DFT results

1. Nb5Cu (P4/mmm), (101) surface, 12.4 Å film: HSE density of states N(E) averaged over approximately EF ± 0.2 eV 0.735 states/eV per atom
2. orthorhombic copper cadmium germanium selenide, (010) facet, 13.7 Å film: PBEsol+D3(BJ) valence band maximum below the vacuum level 4.88 eV
3. Cs2PtP2 (C2/c), Se substituting for P, 1 in 12: GGA-PBEsol substitution energy -0.12 eV
4. Ru2Rh2NiAl5, (110) film, about 8 Å thick: r²SCAN density of states N(E) averaged over approximately EF ± 0.2 eV 0.443 states/eV per atom
5. Ga3N2P (R3, #146), tin incorporated on the gallium sublattice (next to 3 N and 1 P), 1 in 12: r²SCAN cell length a 5.997 Å, c-axis lattice parameter 16.79 Å, average distance from the impurity site to the 4 nearest atoms 2.342 Å, volumetric strain based on volume per atom 3.050 %
6. PbSn5Te6 (C2/m, #12), (010) facet, 6.7 Å film: SCAN (remark: doubtful: it includes the strain energy of another functional's geometry) surface energy γ 0.48 J m-2
7. Ba4Co3NiGa8 (Cm, #8): GGA-PBEsol density of states N(E) averaged over approximately EF ± 0.4 eV 0.716 states/eV per atom, mixing energy relative to BaNiGa2 and BaCoGa2 in the Cmcm structure 0.114 meV atom⁻¹
8. MgTiAu4 (P4/mmm, #123), (101) facet, 12.7 Å film: GGA-PBEsol work function 4.74 eV